ZrTiCr$_2$Ge$_2$ in No. 26; r2SCAN meta-GGA; net magnetization: 0.05 μ_B/atom
BaSrCrRuO6 in P63mc; r2SCAN meta-GGA; net magnetization: 0.00 μ_B/atom
CoNb$_4$SiTe$_4$ in No. 72; optB88-vdW; net magnetization: 0.00 μ_B/atom
Cr$_3$O$_5$ in No. 15; r2SCANh; net magnetization: 0.00 μ_B/atom
Ti3CO3 in C2/m; r2SCAN+rVV10; net magnetization: 0.00 μ_B/atom
MnFeHfN$_3$ in No. 36; r2SCAN meta-GGA; net magnetization: 0.00 μ_B/atom
ZrRuP$_2$ in No. 8; r2SCAN+rVV10; net magnetization: 0.00 μ_B/atom
Cs$_2$PbSn in No. 73; r2SCAN+rVV10; net magnetization: 0.00 μ_B/atom
Ta$_2$ON$_2$ in No. 139; r2SCAN meta-GGA; net magnetization: 0.00 μ_B/atom
Ta$_3$Te$_5$ in No. 11; r2SCAN+rVV10; net magnetization: 0.00 μ_B/atom
Sc$_5$Pd$_2$Bi in No. 140; r2SCAN meta-GGA; net magnetization: 0.00 μ_B/atom
Ni$_3$NbO$_6$ in No. 15; r2SCAN+U (remark: the magnetic order is undecided); net magnetization: 0.10 μ_B/atom
AgRuO(PO$_4$) in No. 52; HSE06+D3 (remark: the magnetic order is undecided); net magnetization: 0.00 μ_B/atom
VNi$_9$In$_2$ in No. 123; r2SCAN meta-GGA; net magnetization: 0.12 μ_B/atom
BaAgNiMn3F11 in R3c; r2SCAN meta-GGA; net magnetization: 0.00 μ_B/atom
PdSnGe in No. 12; r2SCAN meta-GGA; net magnetization: 0.00 μ_B/atom
PdTiO$_4$ in No. 65; HSE06 hybrid DFT; net magnetization: 0.00 μ_B/atom
TlAg$_2$IO$_6$ in No. 148; r2SCAN+rVV10; net magnetization: 0.00 μ_B/atom
TiCrSi$_2$ in No. 64; r2SCAN meta-GGA; net magnetization: 0.00 μ_B/atom
Ni$_2$InAlO$_5$ in No. 11; r2SCAN+U; net magnetization: 0.00 μ_B/atom
Fe3CoRuAl5 in Pm; r2SCAN meta-GGA; net magnetization: 0.61 μ_B/atom
KFeO(CO3) in P21/c; r2SCAN+U; net magnetization: 0.00 μ_B/atom
Mn$_4$Ni$_3$Cu$_8$Au in No. 99; r2SCAN meta-GGA; net magnetization: 0.00 μ_B/atom
Re$_9$Os$_9$B$_2$ in No. 187; r2SCAN meta-GGA; net magnetization: 0.00 μ_B/atom
Al$_2$HfS$_5$ in No. 141; r2SCAN+rVV10; net magnetization: 0.00 μ_B/atom
Ag$_2$Ir$_2$O$_5$ in No. 12; r2SCAN meta-GGA (remark: the magnetic order is undecided); net magnetization: 0.01 μ_B/atom
CrRu$_4$Ga$_2$Al in No. 141; r2SCAN meta-GGA; net magnetization: 0.18 μ_B/atom
AlSbO$_3$S in No. 5; r2SCAN+rVV10; net magnetization: 0.00 μ_B/atom
Bi2PtO6 in C2/c; r2SCAN+rVV10; net magnetization: 0.00 μ_B/atom
PdGa2Se4 in I-42d; r2SCAN+rVV10; net magnetization: 0.00 μ_B/atom
AgBi$_2$TaS$_6$ in No. 26; r2SCAN+rVV10; net magnetization: 0.00 μ_B/atom
HfFe$_2$Pd$_5$ in No. 139; r2SCAN meta-GGA; net magnetization: 0.92 μ_B/atom